{"compound": "hexagonal sodium thallide", "space_group": "P63/mmc, hexagonal", "system": "crystal structure from r2SCAN", "method": "r2SCAN + spin-orbit coupling", "remark": "its Fermi surface is small, so slight doping could change this greatly", "ballistic-limit conductance per cross-sectional area, current crossing the (0001) plane [×10¹⁵ S/m²]": 0.0177, "ballistic-limit conductance per cross-sectional area, current crossing the (10-10) plane [×10¹⁵ S/m²]": 0.0370, "ballistic-limit conductance per cross-sectional area, current crossing the (11-20) plane [×10¹⁵ S/m²]": 0.0385, "ballistic-limit conductance per cross-sectional area, current crossing the (10-11) plane [×10¹⁵ S/m²]": 0.0348}
{"compound": "orthorhombic ScIrGe", "space_group": "Pnma, orthorhombic", "system": "r2SCAN-relaxed structure, b < a < c", "method": "PBEsol", "ballistic-limit conductance per cross-sectional area, current crossing the (001) plane [×10¹⁵ S/m²]": 0.182, "ballistic-limit conductance per cross-sectional area, current crossing the (100) plane [×10¹⁵ S/m²]": 0.153, "ballistic-limit conductance per cross-sectional area, current crossing the (010) plane [×10¹⁵ S/m²]": 0.194, "ballistic-limit conductance per cross-sectional area, current crossing the (110) plane [×10¹⁵ S/m²]": 0.184, "ballistic-limit conductance per cross-sectional area, current crossing the (101) plane [×10¹⁵ S/m²]": 0.175, "ballistic-limit conductance per cross-sectional area, current crossing the (011) plane [×10¹⁵ S/m²]": 0.202}